First-principles data

The phosphorus–vacancy complex (P$_{Si}$–V$_{Si}$) in 3C-SiC (3C polytype, charge -1, spin 1, about Cs symmetry, nucleus: Si with 4 C at 1.82 to 1.91 Å, 1.82 Å from the atom with the most spin, mean of 2 alike) was studied in DD-PBE0 on HSE06 geometries (remark: the isotropic part lacks core polarization), where its ²⁹Si isotropic hyperfine coupling constant equals 12.0 MHz and its ²⁹Si anisotropic HFCC A$_{aniso}$ (A∥ = A$_{iso}$ + 2A_aniso) equals 0.10 MHz.